{"formula": "CsCuHfSe3", "sg": "Cmcm", "xc": "r²SCAN+rVV10", "mean surface energy of the equilibrium shape [J/m²]": 0.50, "share of the equilibrium shape on its main form of face [%]": 27, "flatness of the equilibrium shape": 1.19, "elongation of the equilibrium shape": 1.05, "sphericity of the equilibrium shape": 0.92, "formation energy of a 5 nm particle [eV per atom]": -1.211}
{"formula": "NiTcAsO₇", "sg": "P3̄", "case": "start: HSE06", "xc": "spin-polarised G0W0 from HSE06 (with r²SCAN+U's spin-orbit coupling added)", "band gap by G0W0 from HSE06 with spin-orbit coupling [eV]": 5.42, "splitting of the conduction edge between the spins by G0W0 from HSE06 with spin-orbit coupling [eV]": 0.00, "margin from the conduction edge up to the lowest empty d level by G0W0 from HSE06 with spin-orbit coupling [eV]": 0.00}
{"formula": "Sr₃ZrF₁₀", "sg": "Cmcm", "xc": "DFT (r2SCAN)", "formation energy [eV per atom]": -4.20}
{"formula": "InAl₂N₃", "sg": "Cc", "xc": "DFT (r2SCAN)", "volume [Å³ per atom]": 11.9}
{"formula": "Pb₁₂Ti₁₀NbTcO₃₆", "sg": "Fmm2", "xc": "DFT (r2SCAN)", "shear modulus [GPa]": 44, "Young's modulus [GPa]": 110}
{"formula": "ScZr4N", "sg": "C2/c", "case": "dilute Cu solute", "xc": "DFT (r2SCAN)", "heat of solution of Cu [eV]": 0.54, "heat of solution of Cu at saturation [eV]": 1.07, "change of volume by one atom of Cu [Å³]": -10.0, "excess of the heat at saturation over that from the element [eV]": 0.53}
{"formula": "TaS₂Cl₂", "sg": "C2/m", "xc": "the study of doping limits (r²SCAN+rVV10, against HSE06's band edges)", "p-type doping limit above the valence-band top [eV]": -0.30, "n-type doping limit below the conduction-band bottom [eV]": 0.62}
{"formula": "Cs₂La₄Th₂Ge₅Se₇", "sg": "P1", "case": "(0 0 1) surface", "xc": "DFT-PBEsol", "surface energy [J/m²]": 0.20}
{"formula": "CsY₁₆Ni₁₄Bi₁₄Te₄", "sg": "Pm", "xc": "r²SCAN+rVV10", "formation energy [eV per atom]": -0.88}
{"formula": "RbB₃O₅", "sg": "P2₁2₁2₁", "xc": "DFT (r2SCAN)", "density [g/cm³]": 2.92, "cohesive energy [eV/atom]": 6.31}
{"formula": "CsDySeS", "sg": "R3m", "xc": "r²SCAN+rVV10", "shear modulus [GPa]": 27, "Young's modulus [GPa]": 68}
{"formula": "LaRu₂Ge₂", "sg": "I4/mmm", "xc": "DFT-PBEsol", "bulk modulus [GPa]": 132}